Calculated properties

crystal & system & functional & remark & share of sites whose stable charge is -1 [%] & share of sites whose stable charge is +1 [%] \\
\hline
H_O in a-GaZnO (Ga:Zn = 2:1) & sample size 24 (sites that can act as electron traps), Fermi level at EC & HISS & a learned potential made the glass; not checked against measurements & 58 & 42 \\
H interstitial defect in amorphous Ga2O3 & sample size 32 (sites that can act as electron traps), Fermi level at EC & HISS & a learned potential made the glass & 97 & 3 \\